crystal, theory, remark, result
fcc Cu (100)/tetragonal ZnSnP2 (100) junction, r²SCAN+rVV10, this method failed a lab check: work of separation, work of separation 1.85 J/m²
Fm-3m Al(100) on P-421m AgYTe2(001), r²SCAN+rVV10, this method failed a lab check: work of separation, work of separation 0.538 J/m²
Pm-3m LaMg(110) on Cc Cu2SnS3(010), r²SCAN+rVV10, this method failed a lab check: work of separation, work of separation 3.15 J/m²
cubic LuS (100)/cubic TiN (100) junction, r²SCAN+rVV10, -, work of separation 1.05 J/m²; shortest distance across 2.45 Å; contact potential -0.432 eV